{"formula": "4H-SiC", "sg": "P63mc", "case": "O on C's site next to S on C's site, 4H polytype, charge +1, spin 1/2, on the hexagonal site of C and the hexagonal site of C, about C1 symmetry, nucleus: Si with 1 O at 1.87 Å, 2 C at 1.88 to 1.89 Å, 1 Si at 2.39 Å and 1 S at 2.48 Å, 3.1 Å from the atom with the most spin", "xc": "PBEsol on HSE06 geometries", "remark": "probably depends on the cell's size; sensitive to the k-mesh", "site spin magnetisation (Voronoi-cell integration) [electrons]": 0.043}
{"formula": "monoclinic HfO2", "sg": "P2_1/c", "case": "In–Ta defect pair (In_{Hf}–Ta_{Hf}), charge +1, spin 1/2, about C1 symmetry, nucleus: Hf with 7 O at 2.04 to 2.23 Å, 2.23 Å from the atom with the most spin", "xc": "HSE", "site spin magnetisation (Voronoi-cell integration) [electrons]": -0.012, "l = 1 component of the spin population in the atom's PAW sphere [electrons]": -0.001, "d-orbital spin population in the atom's PAW sphere [electrons]": -0.012}